monoclinic Ta₂La₂O₇F₂ in C2/m, absolute temperature 300 K / r²SCAN / median speed of heat-carrying phonons along the highest-κ direction: 2.4 km/s / median lifetime of heat-carrying phonons along the direction of highest thermal conductivity: 5.8 ps
monoclinic AuSiAs in C2, absolute temperature 600 K / r²SCAN / median speed of heat-carrying phonons along the highest-κ direction: 1.7 km/s / median lifetime of heat-carrying phonons along the direction of highest thermal conductivity: 32 ps
trigonal RhBaAsO₆ in P312, absolute temperature 600 K / r²SCAN / median group speed of heat-carrying modes in the direction of poorest heat conduction: 2.0 km/s / median heat-carrier lifetime in the least thermally conductive direction: 6.5 ps
V2O5 in C2/m, at 600 K / r2SCAN+rVV10 / median speed of heat-carrying phonons along the highest-κ direction: 3.2 km/s / median lifetime of heat-carrying phonons along the direction of highest thermal conductivity: 2.1 ps
trigonal TaBaSbO₆ in P3̄1c, absolute temperature 300 K / r²SCAN / median speed of heat-carrying phonons along the highest-κ direction: 2.1 km/s / median lifetime of heat-carrying phonons along the direction of highest thermal conductivity: 9.4 ps
VS3 in P21/m, at 600 K / r2SCAN+rVV10 / median speed of heat-carrying phonons along the highest-κ direction: 2.9 km/s / median lifetime of heat-carrying phonons along the direction of highest thermal conductivity: 3.7 ps
orthorhombic Ga₂BaSe₄ in Cccm, absolute temperature 300 K / r2SCAN+rVV10 / median speed of heat-carrying phonons along the highest-κ direction: 1.4 km/s / median lifetime of heat-carrying phonons along the direction of highest thermal conductivity: 13 ps
W3MoSe4S4 in P3m1, at 600 K / r2SCAN+rVV10 / median speed of heat-carrying phonons along the highest-κ direction: 2.4 km/s / median lifetime of heat-carrying phonons along the direction of highest thermal conductivity: 28 ps
ZnAu2F8 in P21/c, at 300 K / r²SCAN / median speed of heat-carrying phonons along the highest-κ direction: 1.2 km/s / median lifetime of heat-carrying phonons along the direction of highest thermal conductivity: 6.0 ps
orthorhombic Al₂Ca₃As₄ in Pnnm, absolute temperature 300 K / r²SCAN / median speed of heat-carrying phonons along the highest-κ direction: 2.1 km/s / median lifetime of heat-carrying phonons along the direction of highest thermal conductivity: 9.1 ps
monoclinic SiSe₂ in P2₁/c, absolute temperature 300 K / r2SCAN+rVV10 / median group speed of heat-carrying modes in the direction of poorest heat conduction: 1.0 km/s / median heat-carrier lifetime in the least thermally conductive direction: 19 ps
beta′-MoO₃, absolute temperature 300 K / r²SCAN / median speed of heat-carrying phonons along the highest-κ direction: 2.8 km/s / median lifetime of heat-carrying phonons along the direction of highest thermal conductivity: 2.4 ps
InSbTe3 in P21/m, at 300 K / r2SCAN+rVV10 / median speed of heat-carrying phonons along the highest-κ direction: 1.2 km/s / median lifetime of heat-carrying phonons along the direction of highest thermal conductivity: 12 ps
monoclinic SbAs₂P in Pm, absolute temperature 300 K / r2SCAN+rVV10 / median speed of heat-carrying phonons along the highest-κ direction: 1.7 km/s / median lifetime of heat-carrying phonons along the direction of highest thermal conductivity: 14 ps
triclinic NbS₂F₂ in P1̄, absolute temperature 600 K / r2SCAN+rVV10 / median group speed of heat-carrying modes in the direction of poorest heat conduction: 1.6 km/s / median heat-carrier lifetime in the least thermally conductive direction: 21 ps
CuAsO4 in C2/m, at 300 K / r2SCAN+rVV10 / median speed of heat-carrying phonons along the highest-κ direction: 4.7 km/s / median lifetime of heat-carrying phonons along the direction of highest thermal conductivity: 11 ps
trigonal AlNiAgF₆ in P3̄1c, absolute temperature 600 K / r2SCAN+U / median group speed of heat-carrying modes in the direction of poorest heat conduction: 1.3 km/s / median heat-carrier lifetime in the least thermally conductive direction: 2.1 ps
tetragonal Al₂BiS₄ in P4/nnc, absolute temperature 600 K / r²SCAN / median speed of heat-carrying phonons along the highest-κ direction: 2.4 km/s / median lifetime of heat-carrying phonons along the direction of highest thermal conductivity: 4.2 ps